First-principles data

Task: estimate the HSE06 on r2SCAN geometries result for an O atom (bonded to 3 Ga; 1.52 Å from the defect) at an O vacancy (charge +2; the missing O was bonded to 1 In and 2 Ga; nearest metals Ga at 1.7 Å, Ga at 1.8 Å, In at 2.1 Å, Ga at 2.9 Å and Ga at 3.2 Å) in In-Ga-O in the amorphous phase (In:Ga at. ratio 1:1) (remark: such values missed their lab check; a learned potential made the glass; includes a lasting rearrangement of the glass).
Answer: ¹⁷O quadrupolar coupling constant C_Q 4.85 MHz

Q: What does r²SCAN give for Ti interfacial diffusion along the coincidence boundary between Ir(111) and 3C-SiC(111) terminated by Si (matched at 4:3 surface cells, rotated by 30°, SiC strained by 1.9% and 1.9%) (remark: this method missed its lab check; an idealized interface)?
A: The segregation energy from the energetically most favorable site in bulk iridium (negative if exothermic) is -0.19 eV.

Task: estimate the HSE result for Ga on Si's site next to Pt on Si's site in diamond cubic Si [Fd-3m] (in its lowest form at each charge).
Answer: relaxation volume of the defect with charge 0 2.4 Å3, lower bound over defect orientations of the formation energy change per unit tensile biaxial strain in the (001) plane, defect charge 0 -59 meV/%, biaxial strain coefficient of the defect formation energy ((001) plane, tensile positive), highest value over all orientations, charge state 0 2 meV/%, dE_f/dε for uniaxial stress ∥ [110] (ε > 0 in tension, q = 0, min. over orientations) -79 meV/% and strain derivative of the defect formation energy for uniaxial stress along [110] (tensile strain positive), charge state 0, maximum over defect orientations 24 meV/%

Q: What does r²SCAN give for an O atom (bonded to 1 In and 3 Ga; 3.48 Å from the defect) at interstitial H (charge +1; as a hydroxyl; nearest metals Ga at 2.3 Å, Ga at 2.5 Å, Ga at 2.6 Å, In at 2.8 Å and In at 2.9 Å) in In-Ga-O in the amorphous phase (In:Ga at. ratio 1:2) (remark: not checked against measurements; a learned potential made the glass; without the cell's charged background, about 0.2 eV higher per unit of positive charge; with the core hole its sign may differ)?
A: The initial-state ΔBE(O 1s) vs. the O mean in the defect-free film is 0.11 eV and the defect-induced initial-state shift in the O 1s binding energy of the same atom is 0.12 eV.

Q: What does r2SCAN on r2SCAN+rVV10 geometries give for the reaction Si-O + H2S → Si-SH + H-O of one molecule with one Si-O bond in amorphous HfSiO4 (at one 1.66 Å bond picked as typical, with the attacked Si bonded to 4 O, and the leaving O to 1 Si and 2 Hf at angles of 100° and 101° to the bond) (remark: not checked against measurements; a learned potential made the glass; the search is unsure in glasses with a metal)?
A: The E(pre-reaction complex) − E(empty glass) − E(free molecule) is 0.44 eV.

Q: What does PBEsol ΔSCF on r2SCAN geometries give for an Y–Ti defect pair (Y_Zr–Ti_Zr) in m-ZrO₂ (charge -1, atom: Ti with 7 O at 1.82 to 2.54 Å, part of the defect) (remark: such values missed their lab check, which had only other elements)?
A: The Ti 2p core-level shift with respect to Ti_Zr in the 0 charge state is -0.23 eV.

Task: estimate the LAK on r2SCAN geometries result for a Zn atom (bonded to 5 O; 3.81 Å from the defect) at an O vacancy holding two H (charge 0; as two H on metals; the missing O was bonded to 1 Ga and 3 Zn; nearest metals Ga at 1.7 Å, Zn at 2.2 Å, Zn at 2.4 Å, Zn at 2.5 Å and Zn at 3.3 Å) in amorphous Ga-Zn oxide (Ga:Zn = 1:2) (remark: such values missed their lab check; a learned potential made the glass; includes a lasting rearrangement of the glass).
Answer: nuclear quadrupole coupling constant C_Q of ⁶⁷Zn -13.5 MHz

Task: estimate the PBEsol ΔSCF on r2SCAN+rVV10 geometries result for a C atom (in C7H8OSi; bonded to 3 H and O) of the adsorbed product of the step O-H* + O-SiPh(OMe)2* → (O)2SiPh(OMe)* + MeOH (earlier: SiPh(OMe)3 binds at O-H and loses OMe as MeOH) on a-SiO₂ with OH coverage of 4.1 nm⁻² (coverage 0.69 per nm²) (remark: not checked against measurements; one small patch, and a learned potential made the glass; the surface is metastable, as it has a lower form; the product may have lower forms).
Answer: core-level C 1s binding-energy shift relative to C bonded to 3 H and O in gaseous SiPh(OMe)3 0.13 eV

Task: estimate the PW6B95-D3(BJ)//ωB97X-D3(BJ) result for the product complex of the gas-phase ligand exchange MoH2(EtCp)2 + SiH2Cl2 → MoH(EtCp)2Cl + SiH3Cl (singlet) (remark: not checked against measurements).
Answer: 298 K enthalpy referenced to the isolated reactants -5.3 kJ mol⁻¹

Task: estimate the r2SCAN on r2SCAN+rVV10 geometries result for the reaction In-O + H2 → In-H + H-O of one molecule with one In-O bond in amorphous phase of InGaZnO₄ (at one 2.18 Å bond picked as typical, with the attacked In bonded to 5 O, and the leaving O to 1 Ga, 1 Zn and 1 In at angles of 114° and 126° to the bond) (remark: the same calculation in r2SCAN+rVV10 missed its lab check on reaction energies; a learned potential made the glass; other bonds change too; the search is unsure in glasses with a metal; reducing the cations instead may be far more favourable).
Answer: ΔE_rxn (vs. free molecule + empty glass, negative = favourable) 1.29 eV

Q: What does LAK on r2SCAN geometries give for a Zn atom (bonded to 3 O; 3.60 Å from the defect) at an O vacancy (charge +2; the missing O was bonded to 1 Ga and 3 Zn; nearest metals Ga at 2.0 Å, Zn at 2.1 Å, Zn at 2.6 Å, Zn at 2.7 Å and Ga at 3.2 Å) in Ga-Zn-O in the amorphous phase (Ga:Zn at. ratio 1:5) (remark: such values missed their lab check; a learned potential made the glass)?
A: The nuclear quadrupole coupling constant C_Q of ⁶⁷Zn is 49.2 MHz.

Q: What does r²SCAN give for Ru at an interstitial site (Ruᵢ) in cubic La₂O₃ [No. 206] (remark: the spin is unsure; a lower state may be missing)?
A: The number of unpaired electrons (q = +5) is 3, the number of unpaired electrons (q = +4) is 2, the number of unpaired electrons (q = +3) is 1, the number of unpaired electrons (q = +2) is 0.0, the number of unpaired electrons (q = +1) is 1 and the number of unpaired electrons (q = 0) is 0.0.

Q: What does r2SCAN+rVV10 give for hexafluorobutadiene adsorbed on bare TiN(111), ending in Ti (coverage 1.08 per nm², reacted: split into 5 × F (on Ti) and C4F (on Ti), 5 C-F bonds opened) (remark: this method missed its lab check; the slab's magnetism is unchecked; the slab's magnetism is probably much exaggerated; other products may be lower)?
A: The adsorption energy of the reacted state relative to the gas-phase molecule (negative if exothermic) is -20.58 eV.

Task: estimate the PBEsol ΔSCF on HSE06 geometries result for a Si atom (bonded to 3 O at 1.59 to 1.83 Å and 1 N at 1.67 Å; 2.5 Å from the defect's centre; 1.2 Å into the amorphous SiO2 from the interface) at an O vacancy (charge +2; 0.2 Å into the amorphous SiO2 from the interface) in a stack of SiO₂/Si₃N₄ (remark: atoms' shifts narrowly missed their lab check; one small model of the interface; the defect has rebonded away from its first site; a final state kept from drawing electrons into an empty level; the frozen core made Si's shifts 12% too large in test molecules; includes this model's interface dipole).
Answer: Si 2p core-level shift with respect to the mean binding energy in the interior of a-Si₃N₄ without the defect 2.99 eV, initial-state contribution to the Si 2p core-level shift relative to the mean line position inside defect-free amorphous Si₃N₄ 2.56 eV and Si 2p final-state shift, referenced to the mean peak position in the interior of the pristine amorphous Si₃N₄ 0.43 eV

Task: estimate the r²SCAN result for a Zn atom (bonded to 4 O; 2.88 Å from the defect) at interstitial H (charge +1; as a hydroxyl; nearest metals Zn at 2.5 Å, In at 2.6 Å, In at 2.7 Å, Zn at 2.9 Å and In at 3.1 Å) in amorphous In-Ga-Zn-O (In:Ga:Zn = 2:1:2) (remark: such values missed their lab check; a learned potential made the glass; the sign means little, as η is near 1).
Answer: nuclear quadrupole coupling constant C_Q of ⁶⁷Zn 15.3 MHz and η (EFG) 0.94

Task: estimate the rev-vdW-DF2 result for an ordered monolayer of C6H6O (R-OH → RO* + ½ H2, R = phenyl) on bare (110) surface of RuAl (3.19 molecules per nm², 2 per cell) (remark: this kind of calculation missed its lab check; r2SCAN+rVV10's magnetism here may be an artefact; such changes were mostly too negative; a ring has leant over, and binds through its carbons).
Answer: Φ_coated − Φ_uncoated -1.26 eV

Task: estimate the GGA-PBEsol result for a periodically ordered alloy containing 1 Sn_Mo per 16 Mo lattice sites in Mo [No. 229] (neutral Mo15Sn cell of symmetry Pm-3m).
Answer: average lattice parameter a referred to the host unit cell 3.148 angstrom

Q: What does LC-ωPBE-D3(BJ)/SMD//B3LYP-D4 give for the breaking of the Si-Ge bond in a cluster model of SiGe, SiH₂(GeH₃)-GeH₃, on reaction with HF₂⁻ in the aqueous phase (2 further explicit waters, etchant at 1 mol/L, associative path) (remark: this method missed its lab check; ωB97M-V's barriers for Ge and SiGe are far above those from measured etch rates)?
A: The largest free energy barrier at 25 °C measured from the reactants or any preceding minimum is 102.0 kJ mol⁻¹ and the base-10 logarithm of the per-bond Eyring rate in s⁻¹ at 25 °C and an etchant concentration of 1 mol L⁻¹ is -5.1.

Task: estimate the HSE result for a Se dopant on an O site (Se_O) in beta-Ga₂O₃ (charge +3, spin 1/2, on the O site with 3 Ga at a mean 1.91 Å, about C1 symmetry, nucleus: O with 3 Ga at 1.85 to 1.97 Å, 2.95 Å from the atom with the most spin) (remark: this charge is never the stable one).
Answer: isotropic hyperfine parameter a for ¹⁷O -19.3 MHz, A_dip(¹⁷O) (A∥ = A_iso + 2A_dip) -9.49 MHz, ¹⁷O CQ 5.86 MHz, quadrupole asymmetry parameter 0.36, Voronoi spin population of the atom 0.059 electrons and s-orbital spin population in the atom's PAW sphere 0.003 electrons

Task: estimate the optB88-vdW//rev-vdW-DF2 result for the reaction MoOCl4* → MoCl4* + O* on Mo/Si-terminated tetragonal MoSi2(110) (remark: this method puts whole depositions too far uphill).
Answer: energy change of the surface reaction, each species adsorbed on its own -0.80 eV

Task: estimate the r2SCAN with HSE06 band edges result for Ag at an interstitial site (Agᵢ) in zinc-blende BAs (in the growth that favours it most, with chemical potentials relative to the elements of 0 eV for Ag) (remark: a lower state may be missing; not checked against measurements).
Answer: ΔEf(q = +1) with the Fermi energy at the VBM 5.58 eV and E_form (EF at midgap) 6.50 eV

Task: estimate the HSE result for a H–B defect pair (Hᵢ–B_C) in 3C-SiC [No. 216] (3C polytype, charge +1, spin 1/2, about C2v symmetry, nucleus: C with 4 Si at 1.88 to 1.89 Å, 6.16 Å from the atom with the most spin, mean of 2 alike) (remark: probably depends on the cell's size).
Answer: ¹³C hyperfine A-tensor eigenvalue closest to zero 0.14 MHz, ¹³C hyperfine principal value A2 (intermediate in magnitude) 0.15 MHz, largest-magnitude principal value of the ¹³C hyperfine tensor 7.71 MHz and core-polarization contribution to the ¹³C isotropic hyperfine coupling constant -2.83 MHz

Q: What does r2SCAN+rVV10//rev-vdW-DF2 give for Si(CH₃)₂(OC(CH₃)(CHC(CH₃)(O)))* → acac* + Si(CH₃)₂* on Cu(111) (acac: acetylacetonate) (remark: the same calculation in rev-vdW-DF2 missed its lab check; no saddle was found on the path)?
A: The activation energy along the proposed path, from the adsorbed reactant is 0.71 eV.

Q: What does HSE06 on r2SCAN geometries give for an O atom (neighbours Zn at 1.97 Å (which has 4 O), Zn at 2.06 Å (5 O), In at 2.17 Å (6 O), Zn at 2.41 Å (4 O); 2.59 Å from the defect) at an O vacancy with one H 2.6 Å away (charge -1; as H on metal; the missing O was bonded to 2 In and 1 Zn; the metals nearest to the vacant site are Zn at 1.7 Å, In at 1.7 Å, In at 1.9 Å, In at 3.2 Å and Zn at 3.7 Å) in In-Zn-O in the amorphous phase (In:Zn at. ratio 1:2) (remark: such values missed their lab check; a learned potential made the glass; metals trap two of the electrons, and in HSE06 such forms are almost never as stable as charge +1)?
A: The ¹⁷O quadrupolar coupling constant C_Q is -3.27 MHz and the η (EFG) is 0.82.